According to r2SCAN meta-GGA, Na4Li(CN2)2(N3) (I4/mmm, no. 139) has a shear modulus μ of 23 GPa and a Young's modulus of elasticity of 60 GPa.

According to r2SCAN+rVV10, V2SiS4 (Fd-3m) has a shear modulus μ of 52 GPa and a Young's modulus of elasticity of 133 GPa.

According to r2SCAN meta-GGA, CsHf3Bi4Te (P6/mmm) has a shear modulus μ of 14 GPa and a Young's modulus of elasticity of 36 GPa.

According to r2SCAN meta-GGA, CrB-type YSi (Cmcm, no. 63) has a shear modulus μ of 70 GPa and a Young's modulus of elasticity of 168 GPa.